DFT-r2SCAN run on Zr6CrN7 in R-3m, No. 166, neutral vacancy on the Zr sublattice (site 2 of 3), 42-atom cell, from the pure elements finished: formation energy E_f = 2.81 eV
vdW-DF2 run on MgCdHgTe3 in P-4m2, No. 115, neutral vacancy on the Cd sublattice, 24-atom cell, from the pure elements (remark: doubtful: it includes the strain energy of another functional's geometry) finished: formation energy E_f = 1.77 eV
DFT-HSE06 run on HgZn2Se2Te in P3m1, No. 156, (11-20) surface, 6.3 Å film finished: calculated energy gap = 2.13 eV
DFT-r2SCAN run on CuAg3Cd2Ge2Te8 in C2, No. 5 finished: heat of formation = -0.21 eV/atom
DFT-r2SCAN run on Au3InBi in P3m1, No. 156 finished: V/N = 23.2 Å³/atom
DFT-r2SCAN run on ordered In0.5Ga0.5Sb in C222, No. 21, neutral vacancy on the Ga sublattice (site 2 of 2), 36-atom cell finished: density of states within about 0.4 eV of the Fermi energy = 0.399 states/eV per atom
MACE-MPA-0 (machine-learned potential) run on CaFeCoC2 in I-4m2, No. 119, Cd replacing Ca, 1 in 5 finished: substitution energy = 2.48 eV
DFT-r2SCAN run on Co2Pt2NiAl in C2/m, No. 12, (010) surface, 3.7 Å film finished: avg. NN distance r_NN = 2.427 Å, film thickness t from the outermost nuclear positions = 2.055 Å, shortest interatomic distance = 2.395 Å
DFT-PBEsol run on Ti2As in Pnma, No. 62, (001) surface, 12.2 Å film finished: surface formation energy = 2.00 J m-2
DFT-r2SCAN run on Li2MgIn in Fm-3m, No. 225, (110) surface, 14.1 Å film finished: surface formation energy = 0.72 J m-2
BEEF-vdW run on Co2Pd2Ni3 in R3m, No. 160 finished: density of states within about 0.4 eV of the Fermi energy = 1.321 states/eV per atom, spin polarisation in the vicinity of the Fermi level = -65.87 %, largest local magnetic moment (spin contribution) = 1.854 Bohr magnetons
DFT-HSE06 run on YNi4In in F-43m, No. 216, Co replacing Ni, 1 in 16 finished: density of states within about 0.4 eV of the Fermi energy = 0.385 states/eV per atom, spin polarisation in the vicinity of the Fermi level = 3.54 %, largest local magnetic moment (spin contribution) = 1.911 Bohr magnetons
rVV10 run on TaSnPt2Se8 in Pm, neutral Ta-on-Pt antisite (site 1 of 2), 24-atom cell, from the pure elements finished: formation energy E_f = -0.74 eV
r2SCAN+SOC run on Sr2Pt2Sn in C2/c finished: density of states within about 0.2 eV of the Fermi energy = 0.472 states/eV per atom
SCAN run on MoTaS2Se2 in P-6m2, No. 187 finished: density of states within about 0.4 eV of the Fermi energy = 0.434 states/eV per atom
DFT-r2SCAN run on Nb4CrSi3 in I4/mcm, (101) surface, 10.9 Å film finished: density of states within about 0.2 eV of the Fermi energy = 0.631 states/eV per atom
N12 run on NiPtBi2 in P-3m1, (11-20) surface, 6.4 Å film finished: calculated energy gap = 0.00 eV
DFT-PBEsol run on InGa5N6 in C2, No. 5, (100) surface, 14.6 Å film finished: calculated minimum direct band gap = 1.175 eV
PET-OMat-S (machine-learned potential) run on Mn2CoPd3Ni9 in Cm, No. 8 finished: polycrystalline shear modulus in the Voigt-Reuss-Hill approximation = 72.57 GPa, E_Hill = 190.8 GPa, maximum phonon frequency at Γ (simulation cell) = 279.8 cm⁻¹, E_mix (ref. CoPdNi3 and MnPdNi3, both R3m) = -15.60 meV per atom, Hill-averaged Poisson ratio = 0.315, longitudinal sound speed in the polycrystalline material = 5.387 km s⁻¹
MS1 run on Sc2ZrN3 in P-3m1, No. 164 finished: density of states within about 0.2 eV of the Fermi energy = 0.161 states/eV per atom
DFT-PBEsol run on ScPt2Zn in I-4m2, (100) surface, 3.8 Å film finished: workfunction = 3.59 eV
DFT-r2SCAN run on YbNi4As2 in P42/mnm, (001) surface, 3.7 Å film finished: surface formation energy = 1.53 J m-2
r2SCAN0 run on Pb6SeS5 in P-62m, No. 189 finished: V/N = 27.1 Å³/atom
HISS run on CsNpCuS3 in Cmcm, No. 63 finished: largest local magnetic moment (spin contribution) = 2.897 Bohr magnetons
DFT-HSE06 run on CdHgOSe in Pca2_1, No. 29, (100) surface, 13.4 Å film finished: calculated minimum direct band gap = 1.020 eV
DFT-r2SCAN run on ordered PbSe0.75Te0.25 in P2_1/m, No. 11, (100) surface, 10.1 Å film (remark: doubtful: the cells may differ in a second way, such as a distortion that only some of them made, so their differences needn't come from the stated change) finished: surface formation energy = 0.32 J m-2
v2-sregTM run on Sr6S5Se in C2/m, No. 12 (remark: doubtful) finished: electron effective mass = 0.41 mₑ
DFT-r2SCAN run on Mn3Pt5 in P2/m, No. 10, neutral interstitial H atom, 32-atom cell, Mn-rich finished: formation energy E_f = 0.39 eV
optB88-vdW run on Pb5Se5S in C2/m, No. 12 finished: density of states within about 0.4 eV of the Fermi energy = 0.612 states/eV per atom
DFT-HSE06 run on lithium niobate-type zinc metagermanate, S replacing O, 1 in 24 finished: lattice constant a = 5.067 Å, lattice constant c = 13.24 Å, ⟨d⟩ from the doped site to its 3 NNs = 2.192 Å, volumetric strain based on volume per atom = 3.664 %
PBEsol+D3 run on CsAlSe2 in C2/c, No. 15, (001) surface, 11.1 Å film finished: ionization potential = 4.99 eV
DFT-r2SCAN run on BaRh2Zn2 in I4/mmm, No. 139 finished: V/N = 20.4 Å³/atom